First-principles data

Compound & Space group & Method & ρ(300 K) [uOhm cm] \\
\hline
BeTaB & #194 & r²SCAN & 9.9 \\
Hf2CN & P4/mmm & r²SCAN & 12.2 \\
Al$_{2}$Ca$_{2}$SrGe$_{2}$ & #71 & r²SCAN & 45.2 \\
SnSc$_{2}$N & #194 & GGA-PBEsol & 13.8 \\
stumpflite (PtSb) & - & r²SCAN & 18.3 \\
SnPd$_{3}$Mg$_{6}$ & #123 & GGA-PBEsol & 9.7 \\
Pt$_{6}$Ca$_{2}$B & #225 & r²SCAN & 14.9 \\
NiCaBN & #129 & r²SCAN & 47.5 \\
Cu$_{2}$TlS$_{2}$ & #139 & r²SCAN & 42.4 \\
Cu$_{2}$MgGe & #63 & GGA-PBEsol & 11.1 \\
BeVZr$_{3}$B$_{7}$ & #156 & r²SCAN & 10.1 \\
Ga$_{2}$Ca$_{2}$NaN$_{2}$F & #139 & GGA-PBEsol & 16.6 \\
Cu$_{5}$OsSc$_{6}$ & #71 & r²SCAN & 26.6 \\
InSc$_{2}$N & #194 & r²SCAN & 21.9 \\
WTaNaKO$_{6}$ & #100 & r²SCAN & 19.5 \\
RuFe$_{2}$Ti$_{3}$ & #164 & r²SCAN & 6.5 \\